compound	case	theory	remark	AR_↑ [fΩ m²]	spin-down resistance-area product [fΩ m²]
Ru in the Σ = 5 (210) symmetric tilt boundary of fcc Cu, tilt axis [001]	substitutional at Cu site, 3.5 solute atoms/nm²	PBEsol + Landauer transport	the same calculation in r2SCAN missed its lab check on pure metals' clean boundaries; what a magnetic solute adds depends strongly on the functional; the functionals differ on the solute's moment; may not be converged; its magnetic state is unsure	1.07	1.07